Calculated properties

We ran ωB97M-V//PBE0-D3(BJ) on the gas-phase reaction AuMe(N2) → AuMe + N2 (remark: this method missed its lab check) and found that its bond dissociation enthalpy at 298 K is 54.3 kJ mol⁻¹, its Gibbs free energy of reaction at 298 K and 1 bar is 14 kJ mol⁻¹, its Gibbs free energy of reaction at 500 K and 1 bar is -14 kJ mol⁻¹ and its Gibbs free energy of reaction at 700 K and 1 bar is -41 kJ mol⁻¹.